{"compound": "CdBe2O3", "space_group": "Pm", "method": "r²SCAN", "mean atomic volume [Å³/atom]": 9.1}
{"compound": "CaLa2MoO6", "space_group": "P2_1/c, monoclinic", "method": "r²SCAN", "ρ [g/cc]": 6.06, "E_hull (compound itself excluded from the hull) [meV atom⁻¹]": 44, "cohesive energy [eV/atom]": 6.41}
{"compound": "VGaSi2", "space_group": "C2", "method": "r²SCAN", "ρ [g/cc]": 5.10, "E_hull (compound itself excluded from the hull) [meV atom⁻¹]": 43, "cohesive energy [eV/atom]": 4.52, "DOS at the Fermi level [per eV per atom]": 0.45}
{"compound": "Rb2CdOF2(013) surface", "space_group": "Immm, orthorhombic", "method": "r²SCAN", "surface energy γ [J/m²]": 0.29}
{"compound": "LiCuMg3Ni3O8", "space_group": "R-3m, rhombohedral", "method": "r²SCAN+U", "shear modulus μ [GPa]": 112, "tensile modulus [GPa]": 278}
{"compound": "Sr2ZnGeS5", "space_group": "P2_1/c, monoclinic", "method": "r²SCAN", "calculated min. direct gap [eV]": 2.84}
{"compound": "Fe2Pd3Zn", "space_group": "Cmmm, orthorhombic", "method": "r²SCAN", "E_f [eV/atom]": -0.23}
{"compound": "ZrMoN2(110) surface", "space_group": "Pnma, orthorhombic", "method": "r²SCAN", "work function φ [eV]": 3.57}